Computed values

Q: What does transition-state theory on HSE06-D3(BJ)//r2SCAN+rVV10 with a ωB97M-V cluster correction give for the etch step (*O)SiF3 + HF(g) → *OH + SiF4(g) (HF breaking the last Si-O back bond; once the site has reacted with 1 HF) on amorphous SiO2 with 4.1 F per nm² (at the Si that starts bonded to F at 1.56, F at 1.57, F at 1.57 and O at 1.61 Å, whose 1.61 Å bond breaks, 1.45 nm² cell) (remark: r2SCAN+rVV10 missed its lab check on barriers; one patch of a glass that a learned potential made; one site of one small amorphous model; the surface is metastable, as it has a lower form)?
A: The log10 of the elementary-step rate per free surface site in s⁻¹ from the gas at p = 1 Torr and T = 25 °C is -12.2, the log10 of the elementary-step rate per free surface site in s⁻¹ from the gas at p = 1 Torr and T = 250 °C is -5.9, the log10 of the elementary-step rate per free surface site in s⁻¹ from the gas at p = 1 Torr and T = 600 °C is -2.5, the base-10 logarithm of the first-order rate constant in s⁻¹ for reaction of the adsorbed reactant at 25 °C is -6.3 and the base-10 logarithm of the first-order rate constant in s⁻¹ for reaction of the adsorbed reactant at 250 °C is 1.3.